Computed values

| formula | case | theory | E$_{def}$(surface) [eV] | adsorbate contribution to the deformation energy [eV] | interaction term of the adsorption energy, with adsorbate and surface in their deformed geometries [eV] | nonlocal dispersion contribution to the adsorption energy [eV] | adsorption ΔZPE [eV] | highest harmonic ν̃ of the adsorbate [cm^-1] |
|---|---|---|---|---|---|---|---|---|
| NH$_2$ on alpha-cristobalite SiO$_2$(101) bearing 4.9 surface Si-CH$_3$ groups per nm² | molecular adsorption, coverage 0.61 nm⁻² | r2SCAN+rVV10 | 0.02 | 0.01 | -0.32 | -0.12 | 0.07 | 3429 |